DFT results

When Zr$_4$FeGa (space group P4/mcc) is calculated with PET-OMat-S (machine-learned potential), the elastic constant C44 is 52.03 GPa, the Poisson's ratio (Hill average) is 0.320, the longitudinal speed of sound in a polycrystal is 4.661 km/s, the transverse speed of sound in a polycrystal is 2.396 km/s and the elastic Debye temperature is 295.6 K. When As4Te3 (space group R-3m) (+0.8% biaxial strain in the (0001) plane) is calculated with PBEsol, the volume is 25.1 Å³ per atom. When ScBiO$_3$ (space group C2/m) is calculated with r2SCAN, the electron effective mass is 0.83 electron masses. When Nb4B2GeSe (space group P-6m2) is calculated with PBEsol, the formation energy is -0.70 eV per atom.